Compound & Symmetry & System & Functional & Remark & Result \\
\hline
tetragonal CuAuIn$_2$Te$_4$ & I$\bar{4}$2m, No. 121 & - & r²SCAN+rVV10 & - & single-axis rms displacement u$_{rms}$ (Cu, 0 K) 0.054 angstrom; single-axis rms displacement u$_{rms}$ (Au, 0 K) 0.051 angstrom; single-axis rms displacement u$_{rms}$ (In, 0 K) 0.044 angstrom; single-axis rms displacement u$_{rms}$ (Te, 0 K) 0.041 angstrom \\
orthorhombic Zn$_2$InPN$_4$ & Pmn2$_1$, No. 31 & - & DFT (r2SCAN) & signs depend on the cell's orientation & optical-phonon contribution to the Pockels tensor element r$_{33}$ 0.34 pm/V; optical-phonon contribution to the Pockels tensor element r$_{51}$ -0.05 pm/V; optical-phonon contribution to the Pockels tensor element r$_{23}$ -0.44 pm/V; optical-phonon contribution to the Pockels tensor element r$_{13}$ -0.42 pm/V; optical-phonon contribution to the Pockels tensor element r$_{42}$ -0.11 pm/V \\
hexagonal aluminum monoselenide & P6$_3$/mmc, No. 194 & n-type conduction & HSE06 + SOC & - & S at carrier concentration 1e+18 cm⁻³ and T = 900 K -664 uV/K; S at carrier concentration 1e+19 cm⁻³ and T = 900 K -466 uV/K; S at carrier concentration 1e+20 cm⁻³ and T = 900 K -272 uV/K; S at carrier concentration 1e+21 cm⁻³ and T = 900 K -106 uV/K \\
monoclinic LaAlTe$_2$ & Pm, No. 6 & - & r²SCAN+rVV10 & - & single-axis rms displacement u$_{rms}$ (La, 298 K) 0.083 angstrom; single-axis rms displacement u$_{rms}$ (Al, 298 K) 0.113 angstrom; single-axis rms displacement u$_{rms}$ (Te, 298 K) 0.092 angstrom \\
rhombohedral Ni$_2$FeNbO$_6$ & R3, No. 146 & - & r²SCAN+U & - & highest lattice vibrational frequency 772 cm⁻¹; frequency of the highest longitudinal optical (LO) mode at the Γ point 772 cm⁻¹; phonon band centre 357 cm⁻¹; Θ$_D$ from the first moment of the phonon DOS 684 K; maximum phonon gap 29 cm⁻¹; E$_{ZPE}$ 66.3 meV per atom \\
tetragonal SrSnTa$_2$O$_7$ & I$\bar{4}$m2, No. 119 & - & r²SCAN + SOC & The undoped crystal's own electrons and holes change the coefficient by 10 μV/K or more up to 10¹⁸ per cm³ at 600 K and up to 10¹⁹ at 900 K, and the second set's often at heavier doping and lower temperature too. Those values, of which some even have their sign reversed, hang on the gap, and on giving electrons and holes the same relaxation time. r2SCAN usually makes a gap too narrow. HSE06 gives these bands a gap of 1.33 eV & ratio of electrical conductivity to relaxation time at 600 K without doping 0.0068 ×10¹⁸ per Ω m s; ratio of electrical conductivity to relaxation time at 900 K without doping 0.11 ×10¹⁸ per Ω m s \\
tetragonal BST50 & P4/mmm, No. 123 & n-type conduction & HSE06 + SOC & - & S at carrier concentration 1e+18 cm⁻³ and T = 300 K -596 uV/K; S at carrier concentration 1e+19 cm⁻³ and T = 300 K -399 uV/K; S at carrier concentration 1e+20 cm⁻³ and T = 300 K -212 uV/K; S at carrier concentration 1e+21 cm⁻³ and T = 300 K -76 uV/K \\
spinel magnesium gallate & - & - & DFT (r2SCAN) & - & phonon free energy at 50 K 73 meV per atom; phonon free energy at 100 K 72 meV per atom; phonon free energy at 200 K 66 meV per atom; phonon free energy at 298 K 53 meV per atom; phonon free energy at 600 K -21 meV per atom; phonon free energy at 1000 K -174 meV per atom \\
orthorhombic BaCaTi$_2$O$_6$ & Amm2, No. 38 & at a temperature of 600 K & DFT (r2SCAN) & - & frequency at 50% cumulative lattice thermal conductivity 81 cm⁻¹; frequency at 90% cumulative lattice thermal conductivity 388 cm⁻¹ \\
tetragonal MgZrN$_2$ & I4$_1$/amd, No. 141 & hole carriers & r²SCAN + SOC & The undoped crystal's own electrons and holes change the coefficient by 10 μV/K or more up to 10¹⁸ per cm³ at 900 K, and the second set's often at heavier doping and lower temperature too. Those values hang on the gap, and on giving electrons and holes the same relaxation time. r2SCAN usually makes a gap too narrow. HSE06 gives these bands a gap of 1.57 eV & S at carrier concentration 1e+18 cm⁻³ and T = 600 K 636 uV/K; S at carrier concentration 1e+19 cm⁻³ and T = 600 K 439 uV/K; S at carrier concentration 1e+20 cm⁻³ and T = 600 K 251 uV/K; S at carrier concentration 1e+21 cm⁻³ and T = 600 K 104 uV/K \\
monoclinic Cd$_2$OS & Cm, No. 8 & - & DFT (r2SCAN) & - & strongest IR peak position 354 cm⁻¹; IR intensity of the most intense mode 350 km/mol; sum of infrared (IR) band intensities 1870 km/mol; highest polar LO phonon frequency 468 cm⁻¹ \\
tetragonal tin tetrafluoride & I4/mmm, No. 139 & - & r²SCAN and r²SCAN+rVV10 & - & total (electronic + ionic) dielectric constant 8.4 \\
cubic Lu$_4$PdGa$_{12}$ & Im$\bar{3}$m, No. 229 & - & DFT (r2SCAN) & - & temperature coefficient of resistivity at room temperature 0.35 % per K; electrical resistivity at 77 K 4.6 μΩ·cm; 8 nm wire resistivity at room temperature along the best of three axes 58 μΩ·cm; current-weighted electron mean free path at room temperature 12 nm; Drude scattering time τ at room temperature 15 fs; electronic thermal conductivity from the Wiedemann–Franz law at room temperature 29 W m-1 K-1 \\
ZnBaTe2O7 & Ama2 & hole-type charge carriers & HSE06 + SOC & - & max. power factor/τ (T = 300 K) 13 ×10¹⁰ W/(m K² s); max. power factor/τ (T = 600 K) 23 ×10¹⁰ W/(m K² s); max. power factor/τ (T = 900 K) 27 ×10¹⁰ W/(m K² s) \\
trigonal MnAlIrO$_6$ & P$\bar{3}$1c, No. 163 & - & r²SCAN+U & may be too low, without LO-TO splitting & highest lattice vibrational frequency 672 cm⁻¹ \\
tetragonal ZnIn$_2$GeN$_4$ & I$\bar{4}$2m, No. 121 & at a temperature of 600 K & DFT (r2SCAN) & - & median mean free path (MFP) of heat-conducting phonons 87 nm; median v$_g$ of heat-carrying phonons 3.2 km s⁻¹; median relaxation time of heat-carrying phonons 23 ps \\